First-principles data

amorphous InGaZnO4 (cooled at 270 K/ps), O atom (bonded to 2 In and 2 Zn; 3.45 Å from the defect) at interstitial H (charge -1; as H on metal; nearest metals Ga at 1.6 Å, Zn at 2.5 Å, Zn at 2.8 Å, Ga at 3.1 Å and Ga at 3.2 Å) by DFT (r2SCAN) (remark: such values missed their lab check; a learned potential made the glass; usually not the lowest form at this charge) => ¹⁷O quadrupole coupling constant (C_Q) 2.17 MHz, quadrupolar asymmetry parameter ηQ 0.76